DFT results

Compound & Symmetry & System & Theory & Remark & Result \\
\hline
near-interface V_O, a-Al2O3 on bixbyite In2O3(001) & - & 7.3 Å into the bixbyite In2O3 from interface 1, total charge +1, reaction: H in the O vacancy → the vacancy + H on a nearby anion & r2SCAN + transition-state theory with a kT/h prefactor & one path at one site in one model; not checked against measurements & log10 of the zero-point-corrected forward rate per second (at 125 °C) -7.3; log10 of the zero-point-corrected forward rate per second (at 400 °C) 1.2; log10 of the zero-point-corrected reverse rate per second (at 125 °C) 6.5; log10 of the zero-point-corrected reverse rate per second (at 400 °C) 9.3 \\
diamond cubic Si & Fd-3m & B on Si's site next to interstitial Ni, charge -1, C3v symmetry, atom: the defect's B, with 1 Ni and 4 Si as neighbours & r2SCAN & further local modes may be missing & single-atom (Einstein) wavenumber (stiffest axis, with all other atoms held) 717 cm-1; single-atom (Einstein) wavenumber (middle axis, with all other atoms held) 441 cm-1; single-atom (Einstein) wavenumber (softest axis, with all other atoms held) 441 cm-1 \\